At the rMS-RPBEl level, tetragonal CeTeCl (P4/nmm, #129) shows a net magnetization of 0.33 μ_B/atom.
According to DFT (PBEsol), tetragonal Al$_{2}$NbNi (P4/mmm, #123) has a C$_{13}$ of 116.2 GPa, a C$_{33}$ of 240.5 GPa, a C$_{44}$ of 116.6 GPa, a direction-averaged Drude plasma frequency of 4.454 eV, an unscreened plasma energy in the basal plane of 4.479 eV and an ω$_{p}$ ∥ c of 4.404 eV.
At the vdW-DF2 level, tetragonal Al$_{2}$AgCuO$_{4}$ (I$\bar{4}$, #82) shows a volume per atom of 12.9 Å³ per atom.
According to optB88-vdW, SrGaB2O6 (R-3) (-0.5% biaxial strain in the (0001) plane) has a density of electronic states g(E) within roughly 0.2 eV on either side of the Fermi level of 0.705 states/eV per atom.
According to PET-MAD-S 1.6 (machine-learned potential), Mg3CdSSeTe2 (Cm, no. 8) (at a pressure of 3 GPa) has a volume per atom of 27.5 Å³ per atom.
According to DFT (r2SCAN), tetragonal PtFe$_{2}$Mn (I4/mmm, #139) (remark: not the ground state) has a C$_{33}$ of 243.4 GPa, a C$_{44}$ of 74.03 GPa and a largest local spin magnetic moment μ$_{spin}$ of 3.692 μ_B.
At the HSE06+D3 level, CdI2-type vanadium diiodide (+1.5% [1$\bar{1}$00] uniaxial strain) shows an average strain perpendicular to the loading direction of -0.397 %.
At the DFT (r2SCAN) level, monoclinic Pb$_{2}$SrCs$_{2}$Se$_{4}$ (C2/m, #12) ((001)-plane biaxial strain: -1%) shows a lattice parameter a of 18.90 Å, a unit-cell parameter b of 4.314 Å, a c-axis lattice parameter of 9.126 Å, a density ρ of 5.456 g/cc, a mean nearest-neighbor separation of 2.989 Å and a min. Cs–1NN distance of 3.589 Å.
According to DFT (PBEsol), MgCd2SSe2 (Cmc21) has a volume per atom of 26.2 Å³ per atom.
At the hybrid DFT (HSE06) level, trigonal Cu$_{3}$Hg$_{2}$Ti (P$\bar{3}$m1, #164) shows an incompressibility of 115 GPa.
At the DFT (PBEsol) level, tetragonal Hf$_{2}$TiCN$_{2}$ (I4mm, #107) (fixed TiNb$_{2}$CN$_{2}$ cell) shows a phonon resistivity ρ$_{ph}$ perpendicular to c at T = 300 K of 16.27 μΩ-cm, a c-axis electron-phonon resistivity at 300 K of 16.99 μΩ-cm, an electron-phonon interaction constant lambda of 0.556 and a conduction-electron mean free path at 300 K of 6.385 nm.
At the DFT (PBEsol) level, hexagonal TaLuN$_{2}$ (P6$_{3}$/mmc, #194) shows a density of electronic states g(E) within roughly 0.2 eV on either side of the Fermi level of 0.024 states/eV per atom, an arithmetic mean of the Voigt and Reuss shear moduli of 195.3 GPa, an E$_{Hill}$ of 474.6 GPa, a C$_{11}$ of 528.6 GPa, a C$_{12}$ of 153.0 GPa and a C$_{13}$ of 147.9 GPa.